{"formula": "Al(CH3CH(CH2)CH3)2* + CuI* → Al(CH3CH(CH2)CH3)2I* + Cu* over the η2-CuAl(001) surface terminated by Al and Cu (cell axes b < c < a)", "xc": "rev-vdW-DF2", "Cu–I distance in the transition state, breaking bond [Å]": 3.38, "r(Al···I) of the newly forming bond in the transition structure [Å]": 4.01, "magnitude of the TS imaginary frequency with the slab atoms held fixed [cm⁻¹]": 11, "net QTAIM charge on the adsorbate in the transition state [e]": -0.91, "zero-point vibrational energy correction to the forward reaction barrier [eV]": -0.04}